{"formula": "gaseous FeOF", "case": "name: fluorooxoiron", "xc": "ωB97M-V//ωB97X-D3(BJ)", "remark": "not checked against measurements", "first VDE of the corresponding monoanion [eV]": 2.66}
{"formula": "gaseous WCp", "case": "name: (cyclopentadienyl)tungsten", "xc": "PBE0-D3(BJ)//ωB97X-D3(BJ)", "remark": "not checked against measurements; a ground state's spin is unsure", "first VDE of the corresponding monoanion [eV]": 0.66}
{"formula": "gaseous HfCpF3", "case": "name: (cyclopentadienyl)trifluorohafnium", "xc": "B2GP-PLYP-D3(BJ)//ωB97X-D3(BJ)", "remark": "not checked against measurements; the ion is at best metastable", "first VDE of the corresponding monoanion [eV]": 1.18}
{"formula": "gaseous InMe3(thf)", "case": "name: trimethyl(tetrahydrofuran)indium", "xc": "r2SCAN-D4//ωB97X-D3(BJ)", "remark": "not checked against measurements; the ion is at best metastable", "vertical detachment energy of the anion (weakly bound fragments) [eV]": 1.19}
{"formula": "gaseous Co(tmeda)", "case": "name: (tetramethylethylenediamine)cobalt", "xc": "B2GP-PLYP-D3(BJ)//ωB97X-D3(BJ)", "remark": "not checked against measurements", "vertical detachment energy of the anion (weakly bound fragments) [eV]": 0.82}
{"formula": "gaseous Mo(CO)2", "case": "name: dicarbonylmolybdenum", "xc": "B2GP-PLYP-D3(BJ)//ωB97X-D3(BJ)", "remark": "not checked against measurements", "first VDE of the corresponding monoanion [eV]": 1.46}
{"formula": "gaseous MnI3", "case": "name: manganese triiodide", "xc": "ωB97M-V//ωB97X-D3(BJ)", "remark": "not checked against measurements; includes a large, rough spin-orbit shift; spin-contaminated; probably a little low, as the bonds to iodine come out too short", "first VDE of the corresponding monoanion [eV]": 4.83}
{"formula": "gaseous CH3CCl3", "case": "name: 1,1,1-trichloroethane", "xc": "ωB97M-V//ωB97X-D3(BJ)", "remark": "not checked against measurements; spin-contaminated", "vertical detachment energy of the anion (weakly bound fragments) [eV]": 3.98}
{"formula": "gaseous W(NH2)2", "case": "name: diamidotungsten", "xc": "CCSD(T)//ωB97X-D3(BJ)", "remark": "not checked against measurements", "first VDE of the corresponding monoanion [eV]": 0.87}
{"formula": "gaseous Hf(MeCp)(NMe2)", "case": "name: (dimethylamido)(methylcyclopentadienyl)hafnium", "xc": "B2GP-PLYP-D3(BJ)//ωB97X-D3(BJ)", "remark": "not checked against measurements; spin-contaminated", "first VDE of the corresponding monoanion [eV]": 0.35}
{"formula": "gaseous MnI(CO)", "case": "name: carbonyliodomanganese", "xc": "CCSD(T)//ωB97X-D3(BJ)", "remark": "not checked against measurements; spin-contaminated; probably a little low, as the bonds to iodine come out too short", "first VDE of the corresponding monoanion [eV]": 1.60}
{"formula": "gaseous PdCp(NH2)", "case": "name: amido(cyclopentadienyl)palladium", "xc": "PBE0-D3(BJ)//ωB97X-D3(BJ)", "remark": "not checked against measurements; lacks the spin-orbit correction", "anion vertical detachment energy (after anion rearrangement) [eV]": 2.03}